Simulation summary

Within r²SCAN, Y4In (space group C2/m) is found to have a spontaneous magnetization of 0.084 T and a spin polarization at the Fermi level of 47 %.